Calculated properties

r²SCAN+D4 gives B3Al3As2Sb4 (P3m1) a density of states N(E) averaged over approximately E_F ± 0.4 eV of 0.154 states/eV per atom.